First-principles data

Crystal, Space group, System, Method, Remark, Work function Φ [eV]
Sc4AgZn2Al, R-3m, "(10-10) slab, 6.8-Å-thick slab", HSE06, -, 3.40
PdAuBi4, P21/c, "(010) surface, 6.8 Å film", HSE06, -, 4.16
LaY2RhPd2Sn3, Amm2, "(010) slab, 12.9-Å-thick slab", HSE03, -, 3.25
BaCo2Ga5, Immm, "(010) slab, 17.2-Å-thick slab", PBEsol, -, 3.78
Pd2CuIn4, R-3m, "(10-11) slab, 7.3-Å-thick slab", r2SCAN+SOC, -, 4.14
Ru2Co5, -, "(0001)-oriented slab, ~14 Å slab cut parallel to {111} of the cubic parent structure, with Fe occupying the outermost Ru sites", PBEsol, -, 4.74
Mg2PtSn, P4/mmm, "(110) surface, 4.4 Å film", r2SCAN, doubtful, 3.95
Hf3RhCu2, -, "(110)-oriented slab, film thickness ~9 Å, {110}-oriented with respect to the parent cubic axes", HSE03, -, 3.96
Ti2Mn3Si, P63/mmc, "(10-10) surface, 4.1 Å film", r2SCAN, doubtful, 4.36
CaCo4In6, I-42m, "(001) slab, 14.3-Å-thick slab", HSE06, -, 4.32
Li2UN2, P-3m1, "(11-20) slab, 8.6-Å-thick slab", LDA, -, 2.82
TaPt, P4/nmm, "(110) slab, 14.2-Å-thick slab", SCAN+rVV10, -, 4.96